{"formula": "amorphous InGaZnO4 (cooled at 270 K/ps)", "case": "O atom (bonded to 2 In, 1 Ga and 1 Zn; 3.44 Å from the defect) at interstitial H (charge -1; as a hydroxyl; nearest metals Zn at 2.3 Å, In at 2.5 Å, In at 2.6 Å, In at 2.7 Å and In at 2.9 Å)", "xc": "HSE06 on r2SCAN geometries", "remark": "such values missed their lab check; a learned potential made the glass; metals trap two of the electrons, and in HSE06 such forms are almost never as stable as charge +1", "¹⁷O quadrupole coupling C_Q (eQV_zz/h) [MHz]": 5.24}